Calculated properties

trigonal Zn₃S₂Se (P3m1), under an applied pressure of 6 GPa; PW91; harmonic mean of the directional hole effective masses: 0.331 m0
Y2ScAlO6 (I4/m), at 4 GPa; r2SCAN meta-GGA (remark: doubtful); harmonic mean of the directional hole effective masses: 1.087 m0
CdSiO3 (C2/m); PBE+D3(BJ) (remark: doubtful); harmonic mean of the directional hole effective masses: 2.214 m0
In3PAsSb (Imm2); r²SCAN+rVV10 (remark: doubtful: the gap is so narrow that the bands may be inverted); harmonic mean of the directional hole effective masses: 0.067 m0
monoclinic W₄S₅Te₃ (Pm); PBE+D3(BJ) (remark: doubtful: the gap is so narrow that the bands may be inverted); harmonic mean of the directional hole effective masses: 1.298 m0
orthorhombic Cd₃ZnPbSeTe₄ (C222); r2SCAN meta-GGA (remark: doubtful); harmonic mean of the directional hole effective masses: 0.537 m0
monoclinic In₂Ga₃N₅ (C2), uniaxial [010] strain of -2%; DFT (PBEsol); harmonic mean of the directional hole effective masses: 0.189 m0; strain energy: 2.074 meV/atom
orthorhombic CsCu₂Br₃ (Cmcm), uniaxial [010] strain of -1%; PBE+D3(BJ); harmonic mean of the directional hole effective masses: 1.889 m0
Pb5Se2Te3 (C2/m), +1% biaxial strain in the (001) plane; DFT (PBEsol); harmonic mean of the directional hole effective masses: 0.109 m0; strain energy: 1.857 meV/atom; average in-plane stress (σxx + σyy)/2 (tensile > 0): 0.948 GPa
ZnSnO3 (C2/m); DFT (PBE) (remark: doubtful); harmonic mean of the directional hole effective masses: 2.882 m0
cubic hafnia (Fm3̄m), under an applied pressure of 6 GPa; DFT (PBEsol); harmonic mean of the directional hole effective masses: 0.701 m0
monoclinic HfZrSi₂O₈ (Pm), with the lattice vectors of HfZrTi₂O₈; SCAN (remark: doubtful); harmonic mean of the directional hole effective masses: 4.634 m0
trigonal ScGdO₃ (P3m1); r2SCAN meta-GGA; harmonic mean of the directional hole effective masses: 0.969 m0; largest atomic spin magnetic moment: 6.742 μB
monoclinic HgZnS₂ (Cm), uniaxial [010] strain of +3%; DFT-LDA; harmonic mean of the directional hole effective masses: 0.234 m0; strain energy: 3.294 meV/atom; stress along the uniaxial loading direction (positive for tension): 1.631 GPa
rhombohedral InScZnO₄ (R3m); RPBE; harmonic mean of the directional hole effective masses: 2.054 m0
B2AsPO8 (I-4); DFT (PBEsol) (remark: doubtful); harmonic mean of the directional hole effective masses: 2.286 m0
orthorhombic Sn₃HfF₁₀ (Pmmm); GLLB-SC (remark: doubtful); harmonic mean of the directional hole effective masses: 2.442 m0
orthorhombic BeCd₂O₃ (Imm2); DFT (PBE); harmonic mean of the directional hole effective masses: 0.343 m0
hexagonal magnesium sulfide (MgS) (P6₃mc), under biaxial strain of -2.25% in the (112̄0) plane; AM05; harmonic mean of the directional hole effective masses: 0.687 m0
hexagonal AlBNAs (P6̄m2), under biaxial strain of +1% in the (0001) plane; LDA (VWN) (remark: doubtful); harmonic mean of the directional hole effective masses: 1.002 m0
tetragonal lithium calcium silicate (Li₂CaSiO₄) (I4̄2m), under an applied pressure of 10 GPa; SCAN; harmonic mean of the directional hole effective masses: 1.764 m0
trigonal Sn₂SSe₃ (P3̄m1), under biaxial strain of +0.5% in the (0001) plane; r²SCAN+D3(BJ); harmonic mean of the directional hole effective masses: 0.662 m0; strain energy: 0.527 meV/atom; average in-plane stress (σxx + σyy)/2 (tensile > 0): 0.682 GPa
YAlO3 (I4/mcm); PW91 (remark: doubtful); harmonic mean of the directional hole effective masses: 1.014 m0
Mo4S6SeTe (Pm); GFN1-xTB (tight binding) (remark: doubtful: it relaxed to a cell whose proportions differ from the given one's by over 8%); harmonic mean of the directional hole effective masses: 1.204 m0